DFT results

formula  symmetry  case  functional  remark  result
TaSiN2H  P3m1  (01-13) slab  r2SCAN+rVV10  may be polar  surface energy 2.1 J/m²
GaNiF5  Immm  -  r2SCAN+U  -  net magnetic moment 0.0 μB per atom
Sc4C3  I4/mmm  -  r²SCAN  -  shear modulus 86 GPa; Young's modulus 211 GPa
Ta5B3  Cmcm  -  r²SCAN  -  formation energy -0.7 eV per atom
La2Th3  R-3m  -  r2SCAN+rVV10  -  formation energy 0.0 eV per atom
Ca2Cu5N3  P21/m  -  r²SCAN  -  largest atomic moment 0.28 μB; magnetisation 0.00 T; size of the spin polarisation at Fermi level 0.00 %
Sn4Ba3Ge2  Pnma  (001) slab  r²SCAN  -  ionization potential 3.2 eV
Rb2SCl4  I4/mmm  -  r2SCAN+rVV10  -  shear modulus 9 GPa; Young's modulus 21 GPa